DFT results

rhombohedral ordered PbSe$_{0.5}$S$_{0.5}$ (space group R$\bar{3}$m) (periodic 2/2 multilayer) was studied in SevenNet-0 (machine-learned potential), where its G$_{H}$ equals 20.81 GPa, its E$_{VRH}$ equals 54.14 GPa, its ν$_{VRH}$ equals 0.301, its longitudinal sound speed in the polycrystalline material equals 3.094 km/s, its polycrystalline transverse sound velocity equals 1.651 km/s and its Debye temperature derived from elastic moduli equals 179.6 K.